First-principles data

rev-vdW-DF2 run on the reaction Ni(iPr-amd)2* → Ni(CH3CH(CH3)NC(CH3)NC(CH3)CH3)(iPr-amd)* + H* on Al/Ni-terminated NiAl(110) precovered with 2.4 CH3 per nm², 1.64 nm² cell, iPr-amd: N,N'-diisopropylacetamidinate (remark: this method missed its lab check on clean surfaces' barriers; the surface itself rearranges; the clean surface was searched harder than the layer) finished: difference in gas-referenced transition-state energy between the covered and clean surfaces (covered − clean) = -0.21 eV